DFT results

AlNbO4 (aluminum niobate) [Cmmm, #65], (010)-oriented surface, 6.5 Å film / DFT-PBE / ionization energy: 7.19 eV
Pd3P2S8 (palladium thiophosphate) [P-3m1, #164], freestanding sheet, 3 layers / DFT (LDA) / ionization energy: 6.23 eV